* HgZn6O7 (mercury zinc oxide) [#4]: r²SCAN+rVV10 shear modulus 35 GPa, tensile modulus 96 GPa